Q: What does MACE-MPA-0 (machine-learned potential) give for ordered NbMo₂.₅W₀.₅ (Immm)?
A: The aggregate shear-wave velocity VS is 3.156 km s⁻¹ and the θD from the mean sound velocity is 415.8 K.

Q: What does SevenNet-0 (machine-learned potential) give for BaCaRu2O6 (Pmn21)?
A: The aggregate shear-wave velocity VS is 2.780 km s⁻¹ and the θD from the mean sound velocity is 398.8 K.